crystal, case, functional, remark, initial-state contribution to the Ga 1s binding energy shift from the average over Ga atoms in the defect-free film [eV], change in the atom's initial-state Ga 1s binding energy on introducing the defect [eV]
glassy Ga₂O₃, "Ga atom (bonded to 5 O; 2.48 Å from the defect) at an O vacancy (charge +2; the missing O was bonded to 3 Ga; nearest metals Ga at 2.2 Å, Ga at 2.5 Å, Ga at 2.5 Å, Ga at 3.0 Å and Ga at 3.6 Å)", r2SCAN, "not checked against measurements; a learned potential made the glass; without the cell's charged background, about 0.2 eV higher per unit of positive charge; with the core hole its sign may differ", 0.01, -0.10
amorphous oxide with a metal composition of In:Ga:Zn = 1:3:6, "Ga atom (bonded to 4 O; 3.36 Å from the defect) at an O vacancy holding two H (charge +2; as one H on metal and a hydroxyl; the missing O was bonded to 2 Ga and 1 Zn; nearest metals Ga at 1.8 Å, Ga at 1.9 Å, Zn at 2.6 Å, Zn at 3.2 Å and Ga at 3.4 Å)", r2SCAN, "not checked against measurements; a learned potential made the glass; without the cell's charged background, about 0.2 eV higher per unit of positive charge; with the core hole its sign may differ", 0.69, 0.15
non-crystalline Ga-Zn oxide of metal composition Ga:Zn = 2:1, "Ga atom (bonded to 5 O; to 4 O without the defect; 3.66 Å from the defect) at interstitial H (charge -1; as H on metal; nearest metals Ga at 1.6 Å, Zn at 2.5 Å, Zn at 3.0 Å, Zn at 3.1 Å and Zn at 3.2 Å)", r2SCAN, "not checked against measurements; a learned potential made the glass; usually not the lowest form at this charge; without the cell's charged background, about 0.2 eV higher per unit of positive charge; with the core hole its sign may differ", -0.54, -0.49
amorphous oxide with a metal composition of In:Ga:Zn = 1:3:2, "Ga atom (bonded to 4 O; to 5 O without the defect; 2.38 Å from the defect) at an O vacancy (charge +2; the missing O was bonded to 1 In, 2 Ga and 1 Zn; nearest metals In at 2.1 Å, Zn at 2.3 Å, Ga at 2.4 Å, Ga at 2.4 Å and In at 2.8 Å)", r2SCAN, "not checked against measurements; a learned potential made the glass; without the cell's charged background, about 0.2 eV higher per unit of positive charge; with the core hole its sign may differ", 0.23, 0.29
amorphous Ga-Zn oxide (Ga:Zn = 1:1), "Ga atom (bonded to 4 O; 3.83 Å from the defect) at an O vacancy holding one H (charge -1; as H on metal; the missing O was bonded to 1 Ga and 3 Zn; nearest metals Zn at 1.7 Å, Ga at 1.7 Å, Zn at 1.8 Å, Zn at 2.1 Å and Zn at 3.7 Å)", r2SCAN, "not checked against measurements; a learned potential made the glass; it may ionize in a larger cell; metals trap two of the electrons; without the cell's charged background, about 0.2 eV higher per unit of positive charge; with the core hole its sign may differ", -0.09, -0.06
non-crystalline In-Ga oxide of metal composition In:Ga = 1:2, "Ga atom (bonded to 4 O; 3.08 Å from the defect) at an O vacancy holding one H (charge -1; as H on metal; the missing O was bonded to 1 In and 2 Ga; nearest metals Ga at 1.6 Å, In at 1.7 Å, Ga at 2.1 Å, Ga at 3.2 Å and Ga at 3.8 Å)", r2SCAN, "not checked against measurements; a learned potential made the glass; metals trap two of the electrons, and in HSE06 such forms are almost never as stable as charge +1; without the cell's charged background, about 0.2 eV higher per unit of positive charge; with the core hole its sign may differ", -0.12, -0.04
amorphous In-Ga-Zn oxide (In:Ga:Zn = 1:4:1), "Ga atom (bonded to 5 O; 3.70 Å from the defect) at interstitial H (charge +1; as a hydroxyl; nearest metals Ga at 2.4 Å, Zn at 2.5 Å, Ga at 3.1 Å, Ga at 3.2 Å and Ga at 3.3 Å)", r2SCAN, "not checked against measurements; a learned potential made the glass; includes a lasting rearrangement of the glass; without the cell's charged background, about 0.2 eV higher per unit of positive charge; with the core hole its sign may differ", 0.25, 0.00
amorphous In-Ga-Zn oxide (In:Ga:Zn = 2:3:1), "Ga atom (bonded to 4 O; 3.87 Å from the defect) at an O vacancy holding two H (charge 0; as two H on metals; the missing O was bonded to 1 In and 2 Ga; nearest metals In at 1.9 Å, Ga at 2.0 Å, Ga at 2.5 Å, Ga at 3.2 Å and Ga at 3.6 Å)", r2SCAN, not checked against measurements; a learned potential made the glass; includes a lasting rearrangement of the glass; with the core hole its sign may differ, 0.11, 0.11